Computed values

crystal  case  functional  remark  log10(θ) at adsorption-desorption equilibrium for the intact molecule, 250 °C, reactions ignored
a-SiO2 (4.1 OH/nm²)  (cyclopentadienyl)tris(dimethylamido)hafnium adsorbed on a full inhibitor layer of octylphosphonic acid (bound by OctPO3H2 + OH* → PC8H18O3* + H2O; 4.1 per nm²), less one molecule per cell,, cell footprint 1.45 nm², gas pressure set to 10 Pa  transition-state theory on ωB97M-V//r²SCAN+rVV10  not checked against measurements; one patch of a glass that a learned potential made; the reference layer relaxed to a lower form; the slab has a lower form; with estimated vibrations  -6.4
Si(100)-(2×1), with one Cl on each dimer atom  MoOCl4 adsorbed, 1.18 nm² cell, gas at 10 Pa  transition-state theory on HSE06-D3(BJ)//r²SCAN+rVV10  not checked against measurements  -8.1